Calculated properties

Crystal & Space group & Case & Theory & Surface energy [J/m2] \\
\hline
Ir-Cu compound Ir$_{3}$Cu & #221 & (111) facet & DFT (r2SCAN) & 1.97 \\
NdRh3H6 & Cm & (121) surface & DFT (r2SCAN) & 0.92 \\